First-principles data

| compound | symmetry | case | theory | remark | result |
|---|---|---|---|---|---|
| Sr2AgSbO6 | P21/c | negative charge carriers (e⁻) | HSE06 with spin–orbit coupling | - | thermopower S with 1e+18 carriers/cm³ at room temperature -763 μV/K; thermopower S with 1e+19 carriers/cm³ at room temperature -564 μV/K; thermopower S with 1e+20 carriers/cm³ at room temperature -366 μV/K; thermopower S with 1e+21 carriers/cm³ at room temperature -164 μV/K |
| AgTiVO5 | C2/c | negative charge carriers (e⁻) | HSE06 with spin–orbit coupling | - | thermopower S with 1e+18 carriers/cm³ at room temperature -519 μV/K; thermopower S with 1e+19 carriers/cm³ at room temperature -324 μV/K; thermopower S with 1e+20 carriers/cm³ at room temperature -158 μV/K; thermopower S with 1e+21 carriers/cm³ at room temperature -53 μV/K |
| CaP2 | P21/c | negative charge carriers (e⁻) | r2SCAN with spin–orbit coupling | The undoped crystal's own electrons and holes change the coefficient by 10 μV/K or more up to 10¹⁸ per cm³ at 900 K, and the second set's often at heavier doping and lower temperature too. Those values hang on the gap, and on giving electrons and holes the same relaxation time. r2SCAN usually makes a gap too narrow. HSE06 gives these bands a gap of 1.52 eV | thermopower S with 1e+18 carriers/cm³ at room temperature -550 μV/K; thermopower S with 1e+19 carriers/cm³ at room temperature -354 μV/K; thermopower S with 1e+20 carriers/cm³ at room temperature -175 μV/K; thermopower S with 1e+21 carriers/cm³ at room temperature -63 μV/K |
| KAlF4 | P21/m | positive charge carriers (holes) | HSE06 with spin–orbit coupling | The holes are so heavy that they may hop rather than move in bands, which the calculation assumes | thermopower S with 1e+18 carriers/cm³ at room temperature 804 μV/K; thermopower S with 1e+19 carriers/cm³ at room temperature 606 μV/K; thermopower S with 1e+20 carriers/cm³ at room temperature 407 μV/K; thermopower S with 1e+21 carriers/cm³ at room temperature 209 μV/K |
| K2ZnBr4 | P21 | negative charge carriers (e⁻) | HSE06 with spin–orbit coupling | - | thermopower S with 1e+18 carriers/cm³ at room temperature -367 μV/K; thermopower S with 1e+19 carriers/cm³ at room temperature -180 μV/K; thermopower S with 1e+20 carriers/cm³ at room temperature -53 μV/K |
| Mg4ZnSe5 | R3m | positive charge carriers (holes) | HSE06 with spin–orbit coupling | - | thermopower S with 1e+18 carriers/cm³ at room temperature 456 μV/K; thermopower S with 1e+19 carriers/cm³ at room temperature 260 μV/K; thermopower S with 1e+20 carriers/cm³ at room temperature 102 μV/K; thermopower S with 1e+21 carriers/cm³ at room temperature 39 μV/K |
| Ba3Y2O6 | I4/mmm | positive charge carriers (holes) | HSE06 with spin–orbit coupling | - | thermopower S with 1e+18 carriers/cm³ at room temperature 572 μV/K; thermopower S with 1e+19 carriers/cm³ at room temperature 374 μV/K; thermopower S with 1e+20 carriers/cm³ at room temperature 180 μV/K; thermopower S with 1e+21 carriers/cm³ at room temperature 88 μV/K |
| BaZnF4 | Cmc21 | positive charge carriers (holes) | HSE06 with spin–orbit coupling | - | thermopower S with 1e+18 carriers/cm³ at room temperature 812 μV/K; thermopower S with 1e+19 carriers/cm³ at room temperature 614 μV/K; thermopower S with 1e+20 carriers/cm³ at room temperature 415 μV/K; thermopower S with 1e+21 carriers/cm³ at room temperature 216 μV/K |
| Pb3Ti2O7 | I4/mmm | holes | HSE06 with spin–orbit coupling | - | thermopower S with 1e+18 carriers/cm³ at room temperature 536 μV/K; thermopower S with 1e+19 carriers/cm³ at room temperature 338 μV/K; thermopower S with 1e+20 carriers/cm³ at room temperature 149 μV/K; thermopower S with 1e+21 carriers/cm³ at room temperature 27 μV/K |
| C8H10CdK2N2 | C2/c | negative charge carriers (e⁻) | r2SCAN with spin–orbit coupling | - | thermopower S with 1e+18 carriers/cm³ at room temperature -673 μV/K; thermopower S with 1e+19 carriers/cm³ at room temperature -475 μV/K; thermopower S with 1e+20 carriers/cm³ at room temperature -277 μV/K; thermopower S with 1e+21 carriers/cm³ at room temperature -80 μV/K |
| AgCu2PS4 | I-42m | electrons | HSE06 with spin–orbit coupling | - | thermopower S with 1e+18 carriers/cm³ at room temperature -324 μV/K; thermopower S with 1e+19 carriers/cm³ at room temperature -152 μV/K; thermopower S with 1e+20 carriers/cm³ at room temperature -105 μV/K; thermopower S with 1e+21 carriers/cm³ at room temperature -55 μV/K |
| ZnInGaO4 | R3m | positive charge carriers (holes) | r2SCAN with spin–orbit coupling | - | thermopower S with 1e+18 carriers/cm³ at room temperature 656 μV/K; thermopower S with 1e+19 carriers/cm³ at room temperature 458 μV/K; thermopower S with 1e+20 carriers/cm³ at room temperature 265 μV/K; thermopower S with 1e+21 carriers/cm³ at room temperature 95 μV/K |
| AgPtF5 | C2/c | electrons | HSE06 with spin–orbit coupling | - | thermopower S with 1e+18 carriers/cm³ at room temperature -717 μV/K; thermopower S with 1e+19 carriers/cm³ at room temperature -519 μV/K; thermopower S with 1e+20 carriers/cm³ at room temperature -323 μV/K; thermopower S with 1e+21 carriers/cm³ at room temperature -132 μV/K |
| TbMoO4Cl | C2/m | negative charge carriers (e⁻) | DFT-HSE06 | - | thermopower S with 1e+18 carriers/cm³ at room temperature -533 μV/K; thermopower S with 1e+19 carriers/cm³ at room temperature -336 μV/K; thermopower S with 1e+20 carriers/cm³ at room temperature -154 μV/K; thermopower S with 1e+21 carriers/cm³ at room temperature -39 μV/K |
| Bi2(CO3)3 | I213 | negative charge carriers (e⁻) | r2SCAN with spin–orbit coupling | - | thermopower S with 1e+18 carriers/cm³ at room temperature -644 μV/K; thermopower S with 1e+19 carriers/cm³ at room temperature -446 μV/K; thermopower S with 1e+20 carriers/cm³ at room temperature -250 μV/K; thermopower S with 1e+21 carriers/cm³ at room temperature -76 μV/K |
| Cu2HgSiS4 | I-42m | holes | r2SCAN with spin–orbit coupling | The undoped crystal's own electrons and holes change the coefficient by 10 μV/K or more up to 10¹⁸ per cm³ at 600 K and up to 10¹⁹ at 900 K, and the second set's often at heavier doping and lower temperature too. Those values, of which some even have their sign reversed, hang on the gap, and on giving electrons and holes the same relaxation time. r2SCAN usually makes a gap too narrow. HSE06 gives these bands a gap of 1.56 eV | thermopower S with 1e+18 carriers/cm³ at room temperature 626 μV/K; thermopower S with 1e+19 carriers/cm³ at room temperature 431 μV/K; thermopower S with 1e+20 carriers/cm³ at room temperature 253 μV/K; thermopower S with 1e+21 carriers/cm³ at room temperature 111 μV/K |
| KBrF4 | I4/mcm | positive charge carriers (holes) | r2SCAN with spin–orbit coupling | The holes are so heavy that they may hop rather than move in bands, which the calculation assumes | thermopower S with 1e+18 carriers/cm³ at room temperature 850 μV/K; thermopower S with 1e+19 carriers/cm³ at room temperature 651 μV/K; thermopower S with 1e+20 carriers/cm³ at room temperature 452 μV/K; thermopower S with 1e+21 carriers/cm³ at room temperature 250 μV/K |
| CdAlSbTe | R3m | positive charge carriers (holes) | HSE06 with spin–orbit coupling | - | thermopower S with 1e+18 carriers/cm³ at room temperature 356 μV/K; thermopower S with 1e+19 carriers/cm³ at room temperature 184 μV/K; thermopower S with 1e+20 carriers/cm³ at room temperature 92 μV/K; thermopower S with 1e+21 carriers/cm³ at room temperature 27 μV/K |
| Ba2SrMoO6 | C2/m | negative charge carriers (e⁻) | HSE06 with spin–orbit coupling | - | thermopower S with 1e+18 carriers/cm³ at room temperature -552 μV/K; thermopower S with 1e+19 carriers/cm³ at room temperature -357 μV/K; thermopower S with 1e+20 carriers/cm³ at room temperature -187 μV/K; thermopower S with 1e+21 carriers/cm³ at room temperature -65 μV/K |
| β-GeTe | - | positive charge carriers (holes) | HSE06 with spin–orbit coupling | - | thermopower S with 1e+18 carriers/cm³ at room temperature 296 μV/K; thermopower S with 1e+19 carriers/cm³ at room temperature 177 μV/K; thermopower S with 1e+20 carriers/cm³ at room temperature 118 μV/K; thermopower S with 1e+21 carriers/cm³ at room temperature 38 μV/K |
| Sr3(BO3)P | P63/mmc | holes | HSE06 with spin–orbit coupling | - | thermopower S with 1e+18 carriers/cm³ at room temperature 691 μV/K; thermopower S with 1e+19 carriers/cm³ at room temperature 492 μV/K; thermopower S with 1e+20 carriers/cm³ at room temperature 293 μV/K; thermopower S with 1e+21 carriers/cm³ at room temperature 94 μV/K |
| Zn2GeO4 | P4122 | negative charge carriers (e⁻) | r2SCAN with spin–orbit coupling | - | thermopower S with 1e+18 carriers/cm³ at room temperature -323 μV/K; thermopower S with 1e+19 carriers/cm³ at room temperature -144 μV/K; thermopower S with 1e+20 carriers/cm³ at room temperature -39 μV/K |
| GaOF | P41212 | positive charge carriers (holes) | HSE06 with spin–orbit coupling | - | thermopower S with 1e+18 carriers/cm³ at room temperature 666 μV/K; thermopower S with 1e+19 carriers/cm³ at room temperature 468 μV/K; thermopower S with 1e+20 carriers/cm³ at room temperature 275 μV/K; thermopower S with 1e+21 carriers/cm³ at room temperature 109 μV/K |
| Li6TeO6 | R-3 | positive charge carriers (holes) | r2SCAN with spin–orbit coupling | The holes are so heavy that they may hop rather than move in bands, which the calculation assumes | thermopower S with 1e+18 carriers/cm³ at room temperature 829 μV/K; thermopower S with 1e+19 carriers/cm³ at room temperature 630 μV/K; thermopower S with 1e+20 carriers/cm³ at room temperature 432 μV/K; thermopower S with 1e+21 carriers/cm³ at room temperature 231 μV/K |